Q: What does LAK on r²SCAN geometries give for a Ga atom (bonded to 4 O at 1.81 to 1.92 Å) in reduced-density amorphous InGaZnO4 (ρ = 4.75 g cm⁻³) (sample 4, generated by quenching, no defect introduced) (remark: such values missed their lab check; a learned potential made the glass)?
A: The nuclear quadrupole coupling constant C_Q of ⁷¹Ga is 32.0 MHz.

Task: estimate the transition-state theory on rev-vdW-DF2//r²SCAN+rVV10 result for H2O adsorbed on a full inhibitor layer of (dimethylamino)trimethylsilane (bound by SiMe3(NMe2) + H* → SiC3H9* + C2H7N; 0.7 per nm²) on methylated amorphous SiO2 (a model of SiOCH), with 2.8 Si-CH3 and 1.4 OH per nm² (1.45 nm² cell) (remark: r2SCAN+rVV10 missed its lab check on layers' densities and losses; one patch of a glass that a learned potential made; the slab may have a lower form).
Answer: Arrhenius activation energy for molecular desorption (250 °C) 0.17 eV, log10 of the molecular desorption rate constant in s⁻¹ at 150 °C 12.4, log10 of the molecular desorption rate constant in s⁻¹ at 250 °C 12.8, log10 of the molecular desorption rate constant in s⁻¹ at 350 °C 13.0 and log10 of the molecular desorption rate constant in s⁻¹ at 450 °C 13.2

Q: What does r²SCAN+rVV10 give for a polar o-phase (Pca21) HfO2 (011) film with 8 layers of metal ions and vacuum on both sides (c as the polar axis, uptake of 1 NH3 per surface in a 37 Å² cell) (remark: not checked against measurements; it may have no barrier to the lower form; only metastable)?
A: The cation Bader charge averaged over cation layer 7 (layer 1 at the positive polar face) is 2.65 e and the cation Bader charge averaged over cation layer 8 (layer 1 at the positive polar face) is 2.62 e.